Simulation summary

β-Y2Si2O7 in C2/m, Cr substituting for Si, 16.7% Cr
functional: DFT (PBEsol)
computed ε(lowest unoccupied) − ε(highest occupied): 1.392 eV

Ga8Te4SeS3 in Pm, neutral H interstitial, 32-atom cell
functional: MS-PBEl
computed ε(lowest unoccupied) − ε(highest occupied): 0.000 eV

barium tungsten oxide Ba3W2O9 in R-3c, Rh_W defect, 1 out of 4
functional: HSE06 hybrid DFT
computed ε(lowest unoccupied) − ε(highest occupied): 2.416 eV
total spin moment per cell: 3 μ_B
highest spin moment of any atom: 1.121 μ_B

tin silicide SnSi11 in Pm, B_Si defect (site 6 of 11), 1 out of 22
functional: GFN1-xTB (tight binding)
computed ε(lowest unoccupied) − ε(highest occupied): 0.000 eV

zirconium cobalt gallium silicide Zr2Co12GaSi6 in Pm, pair in the close arrangement
functional: HSE06 hybrid DFT
computed ε(lowest unoccupied) − ε(highest occupied): 0.000 eV

B2 BeTi, v_Ti× defect, cell size N_atoms = 64
functional: DFT (PBEsol)
computed ε(lowest unoccupied) − ε(highest occupied): 0.000 eV

MnSb2Te4 in P-1, Cr_Mn defect (site 2 of 2), 1 out of 4
functional: DFT (PBEsol)
remark: not the ground state; doubtful: the moment doesn't fit the electron count, so bands are partly filled on this k-mesh
computed ε(lowest unoccupied) − ε(highest occupied): 0.000 eV

InSiTe3 in P-31m, Mg_In defect, 25% Mg doping
functional: DFT-LDA
computed ε(lowest unoccupied) − ε(highest occupied): 0.000 eV